Simulation summary

formula & symmetry & theory & formation energy [eV/atom] \\
\hline
ordered CsYSe₀.₅S₁.₅ & P3m1 & r2SCAN+rVV10 & -2.14 \\
LuAgSn & P6₃mc & r2SCAN meta-GGA & -0.55 \\
Y₅Fe₂Cu & I4/mcm & r2SCAN meta-GGA & 0.04 \\
Ca₅P₃ & P6₃/mcm & r2SCAN meta-GGA & -1.27 \\
LaAgOS & P4/nmm & r2SCAN meta-GGA & -2.23 \\
Sc₂Co₃Ga & R3̄m & r2SCAN meta-GGA & -0.39 \\
CaNi & Pnma & r2SCAN meta-GGA & -0.07 \\
ErRhGa & Pnma & r2SCAN meta-GGA & -0.99 \\
Ca₂Mn₂N₃ & C2/m & r2SCAN meta-GGA & -0.90 \\
SrCaSn & Pnma & r2SCAN meta-GGA & -0.81 \\
K₆Be₄O(CO₃)₆ & R3̄ & r2SCAN meta-GGA & -2.08 \\
La3Ag4Zn2 & C2/m & r2SCAN meta-GGA & -0.33 \\